RhCl(PF₃)₂* → RhCl(PF₃)* + PF₃* on Rh(111) precovered with 6.4 Cl atoms/nm², slab area 1.57 × 10⁻¹⁴ cm² per cell | r²SCAN+rVV10//rev-vdW-DF2 (remark: the same calculation in rev-vdW-DF2 missed its lab check on clean surfaces' barriers; the saddle has no imaginary mode on a rigid slab; the saddle is mainly another motion than the bond's breaking; the slab's lower magnetic state isn't used) | barrier height from the adsorbed reactant to the transition state 1.45 eV | ΔE_TS relative to the clean surface (gas-phase reference for both) 2.98 eV
the reaction CHNH* → CNH* + H* on W(110) | RPBE//rev-vdW-DF2 | barrier height from the adsorbed reactant to the transition state 1.17 eV
reaction Al(Me-amd)(CH3)2* → Al(CH3)2* + Me-amd* on Cu(111), Me-amd: N,N'-dimethylacetamidinate | optB88-vdW//rev-vdW-DF2 (remark: the same calculation in rev-vdW-DF2 missed its lab check; the top lies below the separated reactants or products) | barrier height from the adsorbed reactant to the transition state 0.52 eV | transition-state level on the energy profile, with the gas-phase reactant as zero -0.54 eV
dissociation of adsorbed CHNH₂ into adsorbed NH₂ and CH on Si-terminated ZrSi₂(021) (lattice parameters c < a < b) | optB88-vdW//rev-vdW-DF2 (remark: the same calculation in rev-vdW-DF2 missed its lab check) | barrier height from the adsorbed reactant to the transition state 1.30 eV
reaction MoH(NH2)Cp2* → Mo(NH2)Cp2* + H* on Mo/N-terminated β-Mo2N(001) | rev-vdW-DF2 (remark: this method missed its lab check) | barrier height from the adsorbed reactant to the transition state 0.46 eV
reaction RuCp2* → Ru(cyclo[CCHCHCHCH])(Cp)* + H* on Ru(0001) | rev-vdW-DF2 (remark: this method missed its lab check) | barrier height from the adsorbed reactant to the transition state 0.27 eV | transition-state level on the energy profile, with the gas-phase reactant as zero -0.88 eV
the reaction CH3CNCH2* → CH3CNCH* + H* on Al/Ir-terminated IrAl(110) | optB88-vdW//rev-vdW-DF2 (remark: the same calculation in rev-vdW-DF2 missed its lab check) | barrier height from the adsorbed reactant to the transition state 0.56 eV
elementary step CH₃CH(CH₃)NCHC* + * → CH₃C(CH₃)NCHC* + H* on CoSi₂(111) with Si termination | r²SCAN+rVV10//rev-vdW-DF2 (remark: the same calculation in rev-vdW-DF2 missed its lab check) | barrier height from the adsorbed reactant to the transition state 1.25 eV
the reaction NHNH* → NHN* + H* on Ir(111) | RPBE//rev-vdW-DF2 | barrier height from the adsorbed reactant to the transition state 0.89 eV | transition-state level on the energy profile, with the gas-phase reactant as zero -0.39 eV
reaction Mo(cyclo[CCHCHCHCH])(Cp)* → Mo(Cp)* + cyclo[CCHCHCHCH]* on Si-terminated tetragonal MoSi2(112) | RPBE//rev-vdW-DF2 | barrier height from the adsorbed reactant to the transition state 0.21 eV
loss of one Cl atom from adsorbed SiCl₂ to the Mo(110) surface, leaving SiCl* and Cl* | rev-vdW-DF2 (remark: this method missed its lab check; further bonds break past the saddle) | barrier height from the adsorbed reactant to the transition state 0.00 eV | transition-state level on the energy profile, with the gas-phase reactant as zero -3.06 eV
CH₂C* ⟶ CHC* + H* at the Ni-terminated (100) facet of δ-phase Ni₂Si (lattice constants b < a < c) | rev-vdW-DF2 (remark: this method missed its lab check) | barrier height from the adsorbed reactant to the transition state 1.16 eV
reaction Ti(CH3NCH2)(N(CH3)2)2(Cp)* → Ti(N(CH3)2)2(Cp)* + CH3NCH2* on Si-terminated C54-TiSi2(111) | rev-vdW-DF2 (remark: this method missed its lab check) | barrier height from the adsorbed reactant to the transition state 1.54 eV
reaction Ti(N(CH3)2)3* → Ti(N(CH3)2)2* + N(CH3)2* on N/Ti-terminated TiN(100) | RPBE//rev-vdW-DF2 | barrier height from the adsorbed reactant to the transition state 1.46 eV
the reaction Al(N(CH3)2)2(acac)* → Al(N(CH3)2)2* + acac* on Al/Ni-terminated NiAl(110), acac: acetylacetonate | rev-vdW-DF2 (remark: this method missed its lab check; the saddle has no imaginary mode on a rigid slab; the barrier may be too low, as DFT didn't follow the whole path; the saddle is mainly another motion than the bond's breaking) | barrier height from the adsorbed reactant to the transition state 1.20 eV | transition-state level on the energy profile, with the gas-phase reactant as zero -0.87 eV
SiIOH(a) → SiOH(a) + I(a) on the Si-terminated (112) face of the tetragonal polymorph of WSi₂ | RPBE//rev-vdW-DF2 | barrier height from the adsorbed reactant to the transition state 0.12 eV
C₂H₅* dissociation to CH₃CH* + H* on the Al₃Sc(111) surface exposing both Al and Sc | optB88-vdW//rev-vdW-DF2 (remark: the same calculation in rev-vdW-DF2 missed its lab check) | barrier height from the adsorbed reactant to the transition state 0.93 eV
Al(C₂H₅)₂Cl* → Al(C₂H₅)Cl* + C₂H₅* on Al-terminated RuAl(100) | rev-vdW-DF2 (remark: this method missed its lab check; the saddle has no imaginary mode on a rigid slab) | barrier height from the adsorbed reactant to the transition state 0.73 eV | transition-state level on the energy profile, with the gas-phase reactant as zero -1.22 eV
CCHCC dissociation into CHC and C2 on the Si-terminated (011) surface of PtSi (lattice axes b < a < c) | rev-vdW-DF2 (remark: this method missed its lab check) | barrier height from the adsorbed reactant to the transition state 2.10 eV
Ta–ligand bond breaking in Ta(N(CH₃)₂)4* to form Ta(N(CH₃)₂)3* and N(CH₃)₂* on the Al-terminated Al₃Ta(110) slab | optB88-vdW//rev-vdW-DF2 (remark: the same calculation in rev-vdW-DF2 missed its lab check; the barrier may be too low, as DFT didn't follow the whole path) | barrier height from the adsorbed reactant to the transition state 0.56 eV
Al(C₂H₅)Cl* dissociation to Al(C₂H₅)* + Cl* on the RhAl(110) surface exposing both Al and Rh | optB88-vdW//rev-vdW-DF2 (remark: the same calculation in rev-vdW-DF2 missed its lab check) | barrier height from the adsorbed reactant to the transition state 0.12 eV
SiH₂Cl₂* dissociation to SiH₂Cl* + Cl* on the Ti₅Si₃(0001) surface exposing both Si and Ti | optB88-vdW//rev-vdW-DF2 (remark: the same calculation in rev-vdW-DF2 missed its lab check; the program warned about an electronic state; the barrier may be too low, as DFT didn't follow the whole path; it probably has a faster way to split) | barrier height from the adsorbed reactant to the transition state 0.05 eV | transition-state level on the energy profile, with the gas-phase reactant as zero -2.55 eV
CH₂CHCH* dissociation to CHCHCH* + H* on the HfN(100) surface exposing both Hf and N | RPBE//rev-vdW-DF2 (remark: the program warned about an electronic state) | barrier height from the adsorbed reactant to the transition state 1.08 eV
CH₃CNCH₂* dissociation to CH₂CNCH₂* + H* on the NiSi(111) surface exposing both Ni and Si | rev-vdW-DF2 (remark: this method missed its lab check) | barrier height from the adsorbed reactant to the transition state 1.07 eV